DFT results

hybrid DFT (HSE06) run on Tl2C2O4 (P2_1/c, #14) finished: high-frequency relative permittivity = 3.70, RI = 1.92, birefringence = 0.250, sub-bandgap reflectance = 0.100, high-frequency polarizability α_∞ = 14.6 Å³ per formula unit
r2SCAN and r2SCAN+rVV10 run on CdZnTe2 (R3m, #160) finished: high-frequency relative permittivity = 7.74, ε_ion = 2.88, RI = 2.78, birefringence = 0.014, sub-bandgap reflectance = 0.222, high-frequency polarizability α_∞ = 20.7 Å³ per formula unit
hybrid DFT (HSE06) run on LiSO3F (C2/m, #12) finished: high-frequency relative permittivity = 2.09, RI = 1.44, birefringence = 0.038, sub-bandgap reflectance = 0.033, high-frequency polarizability α_∞ = 4.64 Å³ per formula unit
DFT (r2SCAN) run on NbVO5 (Pnma) (remark: has imaginary modes) finished: high-frequency relative permittivity = 4.83, RI = 2.20, birefringence = 0.043, sub-bandgap reflectance = 0.140, high-frequency polarizability α_∞ = 15.5 Å³ per formula unit, frequency of the highest polar LO mode = 1048 1/cm
r2SCAN+U and HSE06 run on Ni2ZrSnO6 (R3, #146) finished: high-frequency relative permittivity = 4.33, ε_ion = 9.37, RI = 2.08, birefringence = 0.027, sub-bandgap reflectance = 0.123, high-frequency polarizability α_∞ = 14.1 Å³ per formula unit
DFT (r2SCAN) run on half-Heusler LuNiSb (F-43m, #216) finished: high-frequency relative permittivity = 16.8, ε_ion = 2.91, RI = 4.09, birefringence = 0.000, sub-bandgap reflectance = 0.369, high-frequency polarizability α_∞ = 12.1 Å³ per formula unit
r2SCAN+U and HSE06 run on Ba3MnNb2O9 (P-3m1, #164) finished: high-frequency relative permittivity = 4.49, ε_ion = 53.5, RI = 2.12, birefringence = 0.025, sub-bandgap reflectance = 0.129, high-frequency polarizability α_∞ = 27.1 Å³ per formula unit
hybrid DFT (HSE06) run on Cs2VF6 (Immm, #71) finished: high-frequency relative permittivity = 2.13, RI = 1.46, birefringence = 0.005, sub-bandgap reflectance = 0.035, high-frequency polarizability α_∞ = 11.9 Å³ per formula unit
r2SCAN+U and HSE06 run on 1:2 ordered perovskite Sr3NiTa2O9 finished: high-frequency relative permittivity = 4.11, ε_ion = 32.8, RI = 2.03, birefringence = 0.013, sub-bandgap reflectance = 0.115, high-frequency polarizability α_∞ = 23.3 Å³ per formula unit
hybrid DFT (HSE06) run on ilmenite CoMnO3 finished: high-frequency relative permittivity = 6.80, RI = 2.61, birefringence = 0.257, sub-bandgap reflectance = 0.199, high-frequency polarizability α_∞ = 7.63 Å³ per formula unit
hybrid DFT (HSE06) run on half-Heusler TiCoAs (F-43m, #216) finished: high-frequency relative permittivity = 16.3, RI = 4.03, birefringence = 0.000, sub-bandgap reflectance = 0.363, high-frequency polarizability α_∞ = 8.60 Å³ per formula unit
hybrid DFT (HSE06) run on Nd2Co(SO4)2(TeO3)2 (P-1, #2) finished: high-frequency relative permittivity = 3.14, RI = 1.77, birefringence = 0.106, sub-bandgap reflectance = 0.078, high-frequency polarizability α_∞ = 30.3 Å³ per formula unit